First-principles data

Task: estimate the DFT (LDA) result for a ScTaCo₂Bi₂(100) slab [Pmn2₁, #31] (4.3 Å thick film) (remark: doubtful: it includes the strain energy of another functional's geometry).
Answer: surface energy per unit area 1.6 J/m^2

Q: What does DFT-PBEsol give for a SrAuAs(112̄0) slab [P6̄m2, #187] (8.9 Å thick film)?
A: The VBM depth below vacuum is 3.7 eV.